At the DFT-PBEsol level, hexagonal BaO3Ta (P63/mmc, No. 194) shows a DOS near EF (about ±0.4 eV) of 0.224 states/eV per atom.
According to DFT (LDA), Fe3Ni3O8 (Imm2) (remark: doubtful) has a DOS near EF (about ±0.4 eV) of 0.677 states/eV per atom, a spin polarisation of the electronic states near the Fermi level of -67.68 % and a largest on-site spin moment of 3.261 Bohr magnetons.